## In2Ga2AlAs5 [R3m]
r2SCAN+D3(BJ)+SOC results
energy of formation: -0.41 eV/atom

## tetragonal Pd3CuIn2 [P4/mmm]
LAK results
energy of formation: -0.41 eV/atom

## monoclinic TiSn2Se6 [C2/m]
r2SCAN+rVV10 results
energy of formation: -0.68 eV/atom

## Pt2Pd2Hg [Immm]
HSE06 results
energy of formation: -0.09 eV/atom

## tetragonal BaCu2InS4 [I-42m]
TPSS results
remark: doubtful: it includes the strain energy of another functional's geometry
energy of formation: -0.77 eV/atom

## trigonal CsIn5Bi2 [P3m1]
optB88-vdW results
remark: doubtful: it includes the strain energy of another functional's geometry
energy of formation: -0.06 eV/atom

## AuIn2Sn2Sb [R-3m]
PBEsol results
energy of formation: -0.05 eV/atom

## tetragonal ZrCo2Si2 [I4/mmm]
PBEsol results
energy of formation: -0.89 eV/atom

## Zr2TiGeO8 [Imm2]
PBEsol results
energy of formation: -2.93 eV/atom

## monoclinic K2LuAlO4 [P2/m]
optB88-vdW results
energy of formation: -2.92 eV/atom

## rhombohedral BaGeF [R-3m]
SevenNet-0 (machine-learned potential) results
energy of formation: -2.18 eV/atom

## orthorhombic Ga3B2Sb5 [Imm2]
r2SCAN results
energy of formation: 0.09 eV/atom

## Zr4Fe2Pt2Bi3Sb [C2]
r2SCAN-L results
remark: doubtful: it includes the strain energy of another functional's geometry
energy of formation: -0.55 eV/atom

## monoclinic La6P2SeS3 [C2]
vdW-DF-C09 results
remark: doubtful: it includes the strain energy of another functional's geometry
energy of formation: -2.12 eV/atom

## tetragonal Ba2SbZnN [P4/mmm]
r2SCAN results
energy of formation: -0.35 eV/atom

## KNaAu2Se2 [Amm2]
MACE-MPA-0+D3(BJ) (machine-learned potential) results
remark: doubtful: it relaxed to a cell whose proportions differ from the given one's by over 8%
energy of formation: -0.63 eV/atom

## Zr3Te3SSe2 [Cm]
r2SCAN results
remark: doubtful: it includes the strain energy of another functional's geometry
energy of formation: -1.35 eV/atom

## Sn2ZrSiO6 [R3]
HSE06 results
remark: doubtful: it includes the strain energy of another functional's geometry
energy of formation: -2.29 eV/atom

## hexagonal TiPdIn [P63/mmc]
HSE06 results
energy of formation: -0.55 eV/atom

## Al7PAs5Sb [R3m]
LDA results
remark: doubtful: it includes the strain energy of another functional's geometry
energy of formation: -0.45 eV/atom

## orthorhombic W2IrNi [Pmm2]
HSE06 results
energy of formation: -0.07 eV/atom

## scheelite-type YVO4 [I41/a]
HSE06 results
energy of formation: -3.12 eV/atom

## triclinic Zn2GeSiSb3As [P1]
LDA results
energy of formation: 0.05 eV/atom

## tetragonal Ti2Pt3Ga [P4/mmm]
r2SCAN results
energy of formation: -0.83 eV/atom